{"compound": "lutetium-doped o-Hf0.5Zr0.5O2 (Pbcn), dopant content 6.25% of cation sites, compensating oxygen-vacancy content 1.56% of oxygen sites", "system": "stress-free, Hf15Zr15Lu2O63 SQS supercell, one configuration", "method": "r2SCAN+rVV10", "effective coordination number of Lu": 5.4, "mean bond length of Lu [Å]": 2.172, "effective coordination number of Hf": 5.8, "mean bond length of Hf [Å]": 2.083, "effective coordination number of Zr": 5.6, "mean bond length of Zr [Å]": 2.089}
{"compound": "HNMe2 adsorbed on hydroxylated anatase TiO2(001), with 4.7 terminal OH per nm²", "system": "coverage 0.78 per nm², reacted: C2H8N (with H from the surface, unbound)", "method": "ωB97M-V//r2SCAN+rVV10", "remark": "not checked against measurements; the real surface's reconstruction is left out; other products may be lower", "reactive adsorption energy from the gas (negative if exothermic) [eV]": -1.24}